With r2SCAN+rVV10, we obtain for Cu4BrCl3 (P-43m) an average volume per atom of 19.6 Å³ per atom.